WC predicts that fluorite-type silicon dioxide (remark: doubtful: it includes the strain energy of another functional's geometry) has an energy relative to the P1 structure of 1141 meV/atom.